Calculations on Hf2Au2In (space group P4_2/mnm) with r2SCAN meta-GGA yield a number of 5p electrons per indium atom in filled states of 2.5 and an occupied In 5p band center relative to the Fermi level of -3.44 eV.

With r2SCAN+rVV10, we obtain for Y8SiTe3Se3 (space group R-3m) a number of 4d electrons per yttrium atom in filled states of 2.2, an occupied Y 4d band center relative to the Fermi level of -2.97 eV, a number of 3p electrons per silicon atom in filled states of 3.2, an occupied Si 3p band center relative to the Fermi level of -2.16 eV, a number of 5s electrons per tellurium atom in filled states of 1.6 and an occupied Te 5s band center relative to the Fermi level of -12.66 eV.

With r2SCAN+rVV10, we obtain for Sr2FeIr (space group R3m) a number of 3d electrons per iron atom in filled states of 6.7, an occupied Fe 3d band center relative to the Fermi level of -3.02 eV, a number of 5d electrons per iridium atom in filled states of 8.5 and an occupied Ir 5d band center relative to the Fermi level of -2.59 eV.

With r2SCAN meta-GGA, we obtain for Li3Dy2HoSe6 (space group C2/m) a number of 5d electrons per dysprosium atom in filled states of 1.8, a number of 5d electrons per holmium atom in filled states of 1.8, a number of 4p electrons per selenium atom in filled states of 4.9 and a centroid of the occupied Se 4p PDOS (E_VBM = 0) of -1.89 eV.

With r2SCAN meta-GGA, we obtain for AuZnIn4 (space group P4/mmm) a number of 5p electrons per indium atom in filled states of 2.1 and an occupied In 5p band center relative to the Fermi level of -3.52 eV.

Calculations on C16H8O8Th (space group C2/c) with r2SCAN+rVV10 yield a number of 2p electrons per carbon atom in filled states of 2.6, a centroid of the occupied C 2p PDOS (E_VBM = 0) of -4.33 eV, a number of 2p electrons per oxygen atom in filled states of 4.6 and a centroid of the occupied O 2p PDOS (E_VBM = 0) of -2.98 eV.

With r2SCAN+U, we obtain for LiTi2O4 (space group C2/m) a number of 3d electrons per titanium atom in filled states of 2.1, a centroid of the occupied Ti 3d PDOS (E_VBM = 0) of -4.85 eV, a number of 2p electrons per oxygen atom in filled states of 5.0 and a centroid of the occupied O 2p PDOS (E_VBM = 0) of -5.13 eV.

With r2SCAN meta-GGA, we obtain for ThRhGa (space group P-62m) a number of 4s electrons per gallium atom in filled states of 1.1, an occupied Ga 4s band center relative to the Fermi level of -6.44 eV, a number of 4p electrons per gallium atom in filled states of 2.0 and an occupied Ga 4p band center relative to the Fermi level of -2.56 eV.

Calculations on Tl4Pu3ZrS8 (space group R-3m) with r2SCAN+rVV10 yield a number of 4d electrons per zirconium atom in filled states of 2.6, a number of 3p electrons per sulfur atom in filled states of 4.5 and an occupied S 3p band center relative to the Fermi level of -3.95 eV.

Calculations on Hf2Rh5Sn (space group Pbam) with r2SCAN meta-GGA yield a number of 5p electrons per tin atom in filled states of 2.7 and an occupied Sn 5p band center relative to the Fermi level of -3.98 eV.

Calculations on Sr3Ag4Sb4 (space group Immm) with r2SCAN+rVV10 yield a number of 4d electrons per silver atom in filled states of 9.9, an occupied Ag 4d band center relative to the Fermi level of -5.11 eV, a number of 5s electrons per antimony atom in filled states of 1.7, an occupied Sb 5s band center relative to the Fermi level of -9.67 eV, a number of 5p electrons per antimony atom in filled states of 4.4 and an occupied Sb 5p band center relative to the Fermi level of -2.77 eV.

Calculations on Sc2SbS (space group Pnma) with r2SCAN meta-GGA yield a number of 3d electrons per scandium atom in filled states of 1.8, an occupied Sc 3d band center relative to the Fermi level of -2.92 eV, a number of 5s electrons per antimony atom in filled states of 1.6, an occupied Sb 5s band center relative to the Fermi level of -9.93 eV, a number of 5p electrons per antimony atom in filled states of 4.1 and an occupied Sb 5p band center relative to the Fermi level of -2.94 eV.